First-principles data

According to r2SCAN, Hg(AsF6)Cl in C2 has a V_zz at the As nucleus of 1.60 ×10²¹ V/m², a η_Q(As) of 0.06, an As quadrupolar coupling magnitude of 12.0 MHz, a maximum arsenic nuclear quadrupole resonance (NQR) frequency of 6.02 MHz, a V_zz at the Cl nucleus of 25.1 ×10²¹ V/m² and a η_Q(Cl) of 0.59.

At the r2SCAN level, Hf2ZrPd3 in Cmmm shows a V_zz at the Hf nucleus of 2.74 ×10²¹ V/m², a η_Q(Hf) of 0.98, a Hf quadrupolar coupling magnitude of 223 MHz, a maximum hafnium nuclear quadrupole resonance (NQR) frequency of 42.9 MHz, a V_zz at the Zr nucleus of -1.44 ×10²¹ V/m² and a η_Q(Zr) of 0.34.

According to r²SCAN+U, Ca2FeO4 in Cmce has a V_zz at the Ca nucleus of -2.35 ×10²¹ V/m², a η_Q(Ca) of 0.41, a Ca quadrupolar coupling magnitude of 2.32 MHz, a maximum calcium nuclear quadrupole resonance (NQR) frequency of 0.487 MHz, a V_zz at the Fe nucleus of -1.53 ×10²¹ V/m² and a η_Q(Fe) of 0.43.

According to r2SCAN, LaMgNi2Zn2 in P-3m1 has a V_zz at the Zn nucleus of 5.15 ×10²¹ V/m², a η_Q(Zn) of 0.00, a Zn quadrupolar coupling magnitude of 15.2 MHz and a maximum zinc nuclear quadrupole resonance (NQR) frequency of 4.55 MHz.